| formula | space group | method | absorption of a small sphere in water (400 to 700 nm) [μm²/μm³] | absorption of a small sphere in water (700 to 1350 nm) [μm²/μm³] |
|---|---|---|---|---|
| orthorhombic Al1 Au1 Pr1 | Pnma, no. 62 | r²SCAN | 21 | 5.6 |
| orthorhombic Cs1 Hg1 Te2 | Cccm, no. 66 | r2SCAN+rVV10 | 11 | 5.8 |